Within r²SCAN+rVV10, Ag8GeTe6 in P1 is found to have an average Bader volume per Ag atom of 20.9 Å³, an average Bader volume per Ge atom of 18.9 Å³ and an average Bader volume per Te atom of 32.9 Å³.

Within r2SCAN meta-GGA, Zr3Ni5 in Cmcm is found to have an average Bader volume per Zr atom of 13.7 Å³ and an average Bader volume per Ni atom of 15.4 Å³.

Y2Cu4Ga3Al in P-4m2 was studied in r2SCAN meta-GGA, where its average Bader volume per Y atom equals 15.9 Å³, its average Bader volume per Cu atom equals 18.0 Å³, its average Bader volume per Ga atom equals 18.0 Å³ and its average Bader volume per Al atom equals 10.7 Å³.

Within r2SCAN meta-GGA, Rh2SbAs in Pmc2_1 is found to have an average Bader volume per Rh atom of 16.7 Å³, an average Bader volume per Sb atom of 19.0 Å³ and an average Bader volume per As atom of 16.9 Å³.

CaAgAuZn2 in Imm2 was studied in r2SCAN meta-GGA, where its average Bader volume per Ca atom equals 14.3 Å³, its average Bader volume per Ag atom equals 21.7 Å³, its average Bader volume per Au atom equals 28.0 Å³ and its average Bader volume per Zn atom equals 17.8 Å³.

Within r2SCAN meta-GGA, Ba3Ag3Au in C2/m is found to have an average Bader volume per Ba atom of 31.7 Å³, an average Bader volume per Ag atom of 35.0 Å³ and an average Bader volume per Au atom of 33.1 Å³.

Within r2SCAN meta-GGA, ScZrPSe in R3m is found to have an average Bader volume per Sc atom of 11.7 Å³, an average Bader volume per Zr atom of 14.1 Å³, an average Bader volume per P atom of 25.0 Å³ and an average Bader volume per Se atom of 28.0 Å³.

Within r2SCAN meta-GGA, MgHf2Zr in P4mm is found to have an average Bader volume per Mg atom of 9.8 Å³, an average Bader volume per Hf atom of 25.7 Å³ and an average Bader volume per Zr atom of 29.0 Å³.